Formula, Symmetry, Case, Method, Remark, Ionization energy [eV], lab value
rhombohedral BiSbI6, #146, "free-standing 2D crystal, 3 layers", PBE+D3(BJ), -, 6.10, -
Ga2TeSe, -, "neutral Se-on-Te antisite in a sheet, 36-atom cell", DFT-LDA, doubtful, 5.62, -
GaAl4P5, I-4m2, "(100) surface, 7.8 Å film", HSE, -, 6.19, -
rhombohedral Bi2Te3, #166, "free-standing 2D crystal, 2 layers", HSE, -, 5.21, Bi2Te3 (R-3m): ionisation energy = 5.3 eV (photoemission threshold)
2H-AlN(10-10) slab, -, 5.4 Å film, DFT-LDA, -, 5.99, "AlN (P63mc): ionisation energy = 9.5 eV (air-exposed epitaxial film, unchanged after sputter and anneal, synchrotron ARUPS)"
orthorhombic ZrGeO4(100) slab, #65, 9.8 Å film, GGA-PBEsol, -, 7.59, -
orthorhombic AlNaAsI(110) slab, #69, 8.8 Å film, HSE06@PBE, -, 4.73, -
trigonal Zn3CdO4(11-20) slab, #156, 4.9 Å film, GGA-PBEsol, -, 5.92, -
Na2S, -, "film with its surfaces parallel to the (111) planes, about 11 Å thick, with Ag for the outermost Na", HSE06@PBE, -, 6.11, -
trigonal Hg3Cd3S3TeSe2(10-10) slab, #157, 19.3 Å film, GGA-PBE, -, 5.37, -
tetragonal InScYN3(110) slab, #107, 4.7 Å film, r²SCAN, -, 3.65, -
orthorhombic Al2Ga3Sb5(100) slab, #44, 4.3 Å film, r²SCAN, -, 5.16, -
Sb2SeTe2, -, "free-standing 2D crystal, under +0.75% of biaxial strain in its plane", GGA-PBE, doubtful, 5.47, -
HfZrO4, I41/a, "(110) surface, 3.6 Å film", GGA-PBEsol, -, 6.13, -
1T-SnSe2, #164, "free-standing 2D crystal, 3 layers", HSE06@PBE, -, 6.34, -
trigonal BAlAsSb(11-20) slab, #156, 5.6 Å film, DFT-LDA, -, 4.37, -
rhombohedral Sb2Te3, #166, "free-standing 2D crystal, 2 layers", HSE, -, 4.83, -
trigonal CuScTe2(11-20) slab, #156, 4.2 Å film, RPBE, -, 4.91, -
Ta2S5, C2/m, "sheet, 1 layer", PBE+D3(BJ), -, 5.88, -
CdCl2, -, "Br-for-Cl substitution (Br_Cl) in a sheet, 1 in 24", DFT-LDA, -, 7.99, -
rhombohedral ZnGaInO4(11-20) slab, #160, 4.9 Å film, r²SCAN, "doubtful: the cells may differ in a second way, such as a distortion that only some of them made, so their differences needn't come from the stated change", 5.94, -
trigonal Sn3GeSe8, #164, "free-standing 2D crystal, 2 layers", r2SCAN+rVV10, -, 6.17, -
monoclinic AlInO3(100) slab, #12, 6.3 Å film, GGA-PBE, -, 6.79, -
ZrHfS6, -, free-standing 2D crystal, GGA-PBEsol, -, 5.90, -